$\mathrm{Mg_{Pt}}^{0}$ in MgHfPt$_2$Sb$_2$ (space group Fdd2, orthorhombic) (supercell size: 24 atoms, reference: pure elements) was studied in r2SCAN, where its defect formation enthalpy ΔH$_f$ equals 4.61 eV.
$\mathrm{C_{i}}^{0}$ in Y$_4$GeBiSe$_2$ (space group P2/m, monoclinic) (supercell size: 32 atoms, reference: pure elements) was studied in PBEsol, where its defect formation enthalpy ΔH$_f$ equals 2.12 eV.